Calculated properties

Q: What does SevenNet-0 (machine-learned potential) give for Na2BiInTe4 (P2/m) (remark: without LO-TO splitting)?
A: The maximum zone-center phonon frequency (no LO-TO splitting) is 133 cm⁻¹.

Task: estimate the DFT-LDA result for MgPb2SnTe4 (P2/m).
Answer: formation energy per atom -0.5 eV atom⁻¹

Task: estimate the DFT-LDA result for In$_2$Te$_5$ (No. 87) (remark: doubtful).
Answer: direction-averaged optical dielectric constant 17.87 and isotropically averaged refractive index n(λ → ∞) 4.228

Q: What does evGW0@r²SCAN give for Ag$_2$Ga$_2$TeSe$_3$ (No. 5) (keeping the Ag$_2$Al$_2$TeSe$_3$ lattice)?
A: The computed band-gap energy is 1.4 eV.